lone Mo adatom on a single pseudomorphic Mo layer supported on Ru(0001) / r2SCAN+rVV10 (remark: not checked against measurements; the added element's arrangement is assumed) / lowest hopping diffusion barrier 0.306 eV
NiSi (nickel monosilicide) (Pnma), unsupported 0.67-nm-thick nanosheet with (010) faces, made, 4 atomic layers, with 3.5 N atoms/nm² adsorbed in an ordered layer on the top face, 300 K, current along [001] / RPBE on rescaled r2SCAN geometries (remark: not checked against measurements) / ballistic conductance per unit width at E − E<sub>F</sub> = -0.2 eV 3.29 G₀/nm / ballistic conductance per unit width at E − E<sub>F</sub> = -0.1 eV 2.75 G₀/nm / ballistic conductance per unit width at E − E<sub>F</sub> = +0.1 eV 2.90 G₀/nm / ballistic conductance per unit width at E − E<sub>F</sub> = +0.2 eV 3.07 G₀/nm
amorphous In-Ga-Zn oxide (In:Ga:Zn = 5:1:6), O atom (bonded to 2 In and 1 Zn; to 2 In and 2 Zn without the defect; 3.75 Å from the defect) at an O vacancy holding one H (charge +1; as H on metal; the missing O was bonded to 2 In and 2 Zn; nearest metals Zn at 2.0 Å, In at 2.2 Å, Zn at 2.2 Å, In at 2.3 Å and Ga at 3.7 Å) / LAK on r2SCAN geometries (remark: such values missed their lab check; a learned potential made the glass) / nuclear quadrupole coupling constant C_Q of ¹⁷O 4.96 MHz
Al(C<sub>2</sub>H<sub>5</sub>)<sub>2</sub> + TaBr<sub>5</sub> → Al(C<sub>2</sub>H<sub>5</sub>)<sub>2</sub>Br + TaBr<sub>4</sub> reaction with all species adsorbed on Al-terminated Al<sub>3</sub>Ta(110) / optB88-vdW//rev-vdW-DF2 (remark: the same calculation in rev-vdW-DF2 missed its lab check; a lower minimum lies just before the saddle; the top lies below the separated reactants or products) / transition-state energy relative to the separately adsorbed reactants -0.07 eV
one adsorbed Mo atom on an Nb(100) substrate / r2SCAN+rVV10 (remark: this method missed its lab check on metal adatoms) / energy of adsorption from the free atom (negative for stable adsorption) -5.753 eV
gas-phase reaction Si(CH3)3(OC(CH3)(CHC(CH3)(O))) → Si(CH3)3(OC(CH2)(CHC(CH3)(O))) + H / a collision-limit estimate on PBE0-D3(BJ) with Lindemann falloff (remark: not checked against measurements) / log k upper limit (base 10, k in s⁻¹) at 300 °C and 100 Pa N<sub>2</sub> -15.9
m-hafnia, substitutional Si on the Hf site (SiHf), neutral, Si relaxed off the site, averaged over directions / HSE06 (partly with r2SCAN force constants) + T-matrix and Boltzmann transport (remark: the same calculation in r2SCAN missed its lab check; the host's anharmonic force constants fit less well than usual) / 300 K lattice thermal conductivity at a defect density of 1E17 cm-3 13.0 W/mK / phononic thermal conductivity at 300 K with 1 × 10¹⁸ defects per cubic centimeter 13.0 W/mK / phonon thermal conductivity at 300 K and a defect density of 1 × 10¹⁹ cm⁻³ 12.5 W/mK / κ<sub>ph</sub> (T = 300 K, N<sub>def</sub> = 1 × 10²⁰ cm⁻³) 9.63 W/mK / 300 K lattice thermal conductivity at a defect density of 1E21 cm-3 4.67 W/mK
Si(100)-(2×1) with one F on each dimer atom and adsorbed SiH<sub>3</sub>(NiPr<sub>2</sub>), coverage 0.85 per nm², intact / rev-vdW-DF2//r2SCAN+rVV10 (remark: not checked against measurements; at best metastable, as a reacted form is lower in r2SCAN+rVV10) / adsorption energy (negative if bound) -0.49 eV
InGaZnO<sub>4</sub> (amorphous, quench rate = 3 K/ps), O atom (bonded to 1 Ga and 2 Zn; 3.60 Å from the defect) at an O vacancy holding one H (charge +1; as H on metal; the missing O was bonded to 3 In and 1 Zn; nearest metals In at 2.1 Å, In at 2.1 Å, In at 2.5 Å, Zn at 2.7 Å and Ga at 3.1 Å) / HSE06 on r2SCAN geometries (remark: such values missed their lab check; a learned potential made the glass) / nuclear quadrupole coupling constant C_Q of ¹⁷O 5.25 MHz
formation of SiH<sub>2</sub>ClSiHCl<sub>2</sub> from SiHCl<sub>3</sub> and SiH<sub>2</sub> via gas-phase insertion / CCSD(T)//ωB97X-D3(BJ) (remark: the same calculation in ωB97M-V missed its lab check on activation energies) / Δ‡H at 298 K (singlet PES, referenced to separated reactants) -9.7 kJ mol⁻¹
gas-phase dissociative electron attachment e⁻ + AlCl3(PMe3) → AlCl2(PMe3) + Cl⁻ / r2SCAN-D4//ωB97X-D3(BJ) (remark: not checked against measurements) / thermochemical threshold at 0 K 1.62 eV
the gas-phase dissociative ionization e⁻ + Ga(O)Me → GaMe⁺ + O + 2 e⁻ / B2GP-PLYP-D3(BJ)//ωB97X-D3(BJ) (remark: not checked against measurements) / thermochemical threshold at 0 K 12.24 eV
N on O's site with added H near the interface of amorphous Al2O3 on amorphous InGaZnO4, 2.5 Å into the amorphous InGaZnO4 from interface 1 / TASK (remark: one site in one model; one charge is only metastable; the glass itself may hold the carrier; the same calculation in HSE06 missed its lab check) / thermodynamic transition level ε(+1/0) relative to the valence band maximum of amorphous InGaZnO<sub>4</sub> -0.05 eV
breaking of the Hf–O bond in the HfO<sub>2</sub> model compound Hf(OH)<sub>3</sub>-OHf(OH)<sub>3</sub> by the HO<sub>2</sub>⁻ ion (its O–O bond remaining unbroken) under aqueous conditions, 3 further explicit waters, etchant at 1 mol/L, a path on which the metal first binds the new group / r2SCAN-D4/SMD//B3LYP-D4 (remark: this method missed its lab check; the metal has fewer neighbors than in many solids, so may react far more easily than its film; the metal may hold too few waters; ωB97M-V's barriers on metals are below measured ones; forms with a further bridge, which can be much lower, were left out) / effective activation Gibbs energy at 25 °C (maximum rise above the lowest preceding minimum, reactants included) 56.3 kJ mol⁻¹ / log10(k<sub>Eyring</sub>/s⁻¹) per bond at 25 °C with 1 mol/L etchant 2.9
W(110) with an adlayer of N atoms, 1.14 nm² cell / optB88-vdW//rev-vdW-DF2 (remark: the surface itself rearranges) / mean reaction energy per adsorbate for forming the adlayer from N<sub>2</sub>(g), at 14.9 nm⁻² -1.20 eV / mean reaction energy per adsorbate for forming the adlayer from N<sub>2</sub>(g), at 15.8 nm⁻² -1.08 eV
parallel two-layer stack of SnSe<sub>2</sub> on HfSe<sub>2</sub> during interlayer slip from the AbC AbC state to the AbC BcA state, sites lettered from the bottom, anions in capitals, strained to a common lattice / rev-vdW-DF2 (remark: not checked against measurements; sensitive to the choice of valence shells) / interlayer binding energy (in AbC AbC stacking) 18.86 meV/Å² / sliding barrier (out of AbC AbC stacking) 26.55 meV per unit cell / sliding barrier per area (out of AbC AbC stacking) 2.142 meV/Å² / sliding barrier (out of AbC BcA stacking) 6.28 meV per unit cell / peak interlayer shear stress (out of AbC AbC stacking) 405 MPa
Cl/Si(001)-(2×1), reaction PH3(g) + Cl* → PH2* + HCl(g) (exchange with a surface group; the two bonds swap partners) at a surface Ge atom next to Ge, 2.36 nm² cell / r2SCAN+rVV10 / formed P-Ge bond length in the final state (FS) 2.33 Å
dissociation of adsorbed BBr into adsorbed B and Br on Mo(110) / harmonic transition-state theory on r2SCAN+rVV10//rev-vdW-DF2 (remark: the same calculation in rev-vdW-DF2 missed its lab check on barriers) / log10(k<sub>f</sub>/s⁻¹) at 200 °C 11.8 / log10(k<sub>f</sub>/s⁻¹) at 300 °C 11.9 / log10(k<sub>f</sub>/s⁻¹) at 400 °C 11.9 / base-10 logarithm of the per-site reverse rate constant in s⁻¹ at 300 °C and unit coverages 3.5
reaction Al(CH3CH(CH2)CH3)3* → Al(CH3CH(CH2)CH3)2* + CH3CH(CH2)CH3* on Al-terminated θ-CuAl2(001) precovered with 2.7 CH3CH(CH2)CH3 per nm², 1.83 nm² cell / RPBE//rev-vdW-DF2 (remark: the layer rearranges into a higher form than its reference, and a lower one may exist; the search may have missed a lower arrangement of the layer; no saddle, as the path falls straight to the products) / peak energy of the proposed reaction pathway with respect to the gaseous reactant 2.40 eV
missing O atom near the interface of amorphous Al<sub>2</sub>O<sub>3</sub> with amorphous InGaZn<sub>4</sub>O<sub>7</sub>, 1.4 Å into the amorphous InGaZn4O7 from interface 2, at a site bonded to 2 In + 2 Zn / hybrid DFT (HSE06) (remark: one site in one model; the glass itself may hold the carrier; not converged with the cell's size; a lower structure may be missing; this method missed its lab check) / thermodynamic transition level ε(+2/0) relative to the valence band maximum of amorphous InGaZn<sub>4</sub>O<sub>7</sub> 2.32 eV / trap level (+2/0) below E<sub>C</sub> of a-InGaZn<sub>4</sub>O<sub>7</sub> 0.16 eV / thermodynamic transition level ε(+2/0) relative to the valence band maximum of amorphous Al<sub>2</sub>O<sub>3</sub> 2.46 eV / trap level (+2/0) below E<sub>C</sub> of a-Al<sub>2</sub>O<sub>3</sub> 2.98 eV
Si<sub>0.75</sub>Ge<sub>0.25</sub>(110)/SiO<sub>2</sub> heterostructure with the Si<sub>0.75</sub>Ge<sub>0.25</sub> epitaxially strained to Si, O atom (bonded to 1 H at 0.96 Å and 1 Si at 1.61 Å with an angle of 123°; 5.7 Å into the amorphous SiO2 from the interface) in a stack / PBEsol ΔSCF on HSE06 geometries (remark: atoms' shifts narrowly missed their lab check; one small model of the interface) / oxygen 1s binding energy minus its average over the interior of the amorphous SiO<sub>2</sub> layer 0.25 eV / ΔE<sub>B</sub>(O 1s, initial state) relative to the amorphous SiO<sub>2</sub> interior mean -0.26 eV / final-state contribution to the O 1s core-level shift relative to the mean line inside the amorphous SiO<sub>2</sub> 0.51 eV
amorphous In-Ga-Zn oxide (In:Ga:Zn = 1:3:6), Zn atom (bonded to 4 O; 3.94 Å from the defect) at interstitial H (charge +1; as a hydroxyl; nearest metals Zn at 2.4 Å, Zn at 2.5 Å, Zn at 2.5 Å, Zn at 2.6 Å and Ga at 2.8 Å) / DFT (r2SCAN) (remark: not checked against measurements; a learned potential made the glass; without the cell's charged background, about 0.2 eV higher per unit of positive charge; with the core hole its sign may differ) / initial-state contribution to the Zn 1s binding energy shift from the average over Zn atoms in the defect-free film -0.16 eV / initial-state contribution to the Zn 1s binding energy shift, referenced to the same atom with no defect present 0.04 eV
MoOBr<sub>2</sub>⁻ + Br dissociation channel of isolated MoOBr<sub>3</sub>⁻ / ωB97M-V//ωB97X-D3(BJ) (remark: not checked against measurements) / dissociation energy D_0 3.61 eV
Ni2Al3 (P-3m1), C trapped at a vacancy of Ni, C next to 4 Al, including the vacancy's formation, C taken from CH4 with release of H2, removed Ni referred to the pure element / PBEsol on rescaled r2SCAN geometries (remark: not checked against measurements) / heat of solution without zero-point correction 5.19 eV / E<sub>sol</sub> incl. r2SCAN ZPE 4.61 eV